Calculated properties

Calculations on pyrochlore Lu₂Ru₂O₇ (bands: r2scan, kelvin: 600) with r2SCAN+DMFT on the frontier bands at 600 K yield an instantaneous local magnetic moment along one axis from DMFT on the frontier bands of 1.97 Bohr magnetons. Calculations on LaVO₃ [Pnma] (bands: r2scan, kelvin: 600) with r2SCAN+DMFT on the frontier bands at 600 K yield an instantaneous local magnetic moment along one axis from DMFT on the frontier bands of 1.98 Bohr magnetons.